r²SCAN predicts that Mg-doped wurtzite ZnO with Mg on 33.3% of cation sites ((0001) film at 0% biaxial strain, one quasi-random Zn32Mg16O48 cell) (remark: not checked against measurements) has a longitudinal sound speed along c at open circuit of 6.85 km/s.
GGA-PBEsol gives Zn-Hf co-doped wurtzite AlN with 8.33% Zn and 8.33% Hf on the cation sites ((0001) film at -2% biaxial strain, one quasi-random Al40Zn4Hf4N48 cell) (remark: not checked against measurements) a longitudinal sound speed along c at open circuit of 9.13 km/s.
HSE predicts that Mg-Ge co-doped wurtzite AlN with 8.33% Mg and 8.33% Ge on the cation sites (stress-free, one quasi-random Al40Mg4Ge4N48 cell) has a longitudinal sound speed along c at open circuit of 10.47 km/s.
GGA-PBEsol gives Zn-Zr co-doped wurtzite AlN with 8.33% Zn and 8.33% Zr on the cation sites ((0001) film at -1% biaxial strain, one quasi-random Al40Zn4Zr4N48 cell) (remark: not checked against measurements) a longitudinal sound speed along c at open circuit of 9.54 km/s.